Crystal	Symmetry	Case	Functional	Remark	Result
amorphous Ga-Zn oxide (Ga:Zn = 1:5)	-	O atom (neighbours Zn at 1.94 Å (which has 4 O), Zn at 2.02 Å (4 O), Zn at 2.07 Å (4 O), Zn at 2.10 Å (4 O), Zn at 2.28 Å (5 O); 2.67 Å from the defect) at interstitial H (charge -1; as H on metal; nearest metals Zn at 1.7 Å, Zn at 1.8 Å, Zn at 2.8 Å, Zn at 3.3 Å and Zn at 3.4 Å)	LAK ΔSCF on r2SCAN geometries	not checked against measurements; a learned potential made the glass; usually not the lowest form at this charge; without the cell's charged background, about 0.2 eV higher per unit of positive charge	XPS chemical shift ΔEb of the O 1s level relative to its mean in the defect-free film -0.74 eV
ZrSSe/PtSe2 heterobilayer (top/bottom) in AbC/BaC stacking, upper layer Se-Zr-S bottom to top	-	anion positions in capital letters, lowest plane first, strained to remove the lattice mismatch	HSE06 on r2SCAN+rVV10 geometries	not checked against measurements	calculated E_gap 1.06 eV
Pd on Zr's site in amorphous Cu50Zr50	-	mean over sites	r2SCAN meta-GGA	a learned potential made the glass	magnetic moment of Pd 0 Bohr magnetons; nearest-neighbour distance from Pd 2.67 Å
TiSi2	Cmcm	N trapped at a vacancy of Ti	r2SCAN meta-GGA	not checked against measurements	log₁₀ cv for 50% N trapping at 100 °C (cv in vacancies per host atom) -15.2; log₁₀ cv for 50% N trapping at 400 °C (cv in vacancies per host atom) -8.7; log₁₀ cv for 50% N trapping at 800 °C (cv in vacancies per host atom) -5.8
Zn/Zr co-doped rocksalt Al0.75Sc0.25N with 2.08% Zn and 2.08% Zr on the cation sites	-	cell and ions relaxed to zero stress, single Al34Sc12ZrZnN48 SQS cell	r2SCAN meta-GGA	not checked against measurements	lattice parameter a 4.197 Å
the reaction Sc(Me-amd)Cp2* → Sc(Me-amd)(Cp)* + (Cp)* on Al/Sc-terminated Al3Sc(111) precovered with 10.3 Sc per nm²	-	2.03 nm² cell, Me-amd: N,N'-dimethylacetamidinate	optB88-vdW//rev-vdW-DF2	the same calculation in rev-vdW-DF2 missed its lab check on clean surfaces' barriers; the program warned about an electronic state; an adsorbate's ring lies on the surface, and has nearly left its metal; an adsorbed state may be short-lived; it may split as it lands; the path may rise further; only an estimate, as no saddle converged	energy barrier for the surface reaction from the adsorbed initial state 0.08 eV
gallium zinc oxide (amorphous, 2 Ga per 1 Zn)	-	quenched, defect-free, sample ID 4	r2SCAN ΔSCF	such values missed their lab check; a learned potential made the glass	change in the average O 1s − Ga 2p binding energy difference relative to crystalline β-Ga2O3 -0.06 eV; Δ[EB(O 1s) − EB(Zn 2p)] (mean binding energies, relative to crystalline ZnO) -0.13 eV
cubic Cu	#225	randomly distributed F_Cu substitutional defects, mean over directions with stationary atoms, 12.0 defects for every 100 sites of the host lattice	LDA + Kubo-Greenwood on PBEsol geometries	the lattice partly rebuilt itself on relaxing	residual (zero-temperature) resistivity 64.8 uOhm cm; specific residual resistivity of the defects ρ0/c 5.4 μΩ cm per % of sites
gaseous Se(OiPr)2	-	name: diisopropoxoselenium	binary-encounter-Bethe (BEB) theory on Hartree-Fock orbitals with an ωB97M-V threshold	this method missed its lab check	maximum total electron ionization cross section σ_max 22.1 Å²
amorphous In-Ga-Zn oxide (In:Ga:Zn = 5:1:6)	-	O atom (bonded to 4 Zn at 1.95 to 2.07 Å), defect-free, quenched sample 5	r2SCAN meta-GGA	such values missed their lab check; a learned potential made the glass	¹⁷O C_Q 2.05 MHz; asymmetry parameter η of the electric field gradient tensor 0.56
asymmetric Σ75 boundary between bcc Mo grains with (3 -4 0) and (2 -11 10) boundary planes, misorientation 52.2°, with an interstitial N atom	-	site at rank 104 of 147 in descending stability according to a machine-learned interatomic potential, solute atoms per area 0.67 nm⁻²	r2SCAN + Landauer transport	this method missed its lab check on pure metals' clean boundaries	increase in resistance-area product over the clean boundary 0.068 fΩ m²; resistance-area product 1.01 fΩ m²; average reflection probability R for electrons incident from the (3 -4 0) grain 54.7 %; average reflection probability R for electrons incident from the (2 -11 10) grain 54.0 %; Landauer G/A 0.5372 ×10¹⁵ S/m²
anatase TiO2(001) surface hydroxylated with 4.7 singly coordinated (terminal) OH per nm²	-	reaction O-H* + Ti(OtBu)4 → O-Ti(OtBu)3* + tBuOH (first ligand exchange), lateral cell area of 1.28 nm²	r2SCAN+rVV10	not checked against measurements; crowded by its periodic images	adsorption energy of the reactant before it reacts (negative values mean binding) -1.33 eV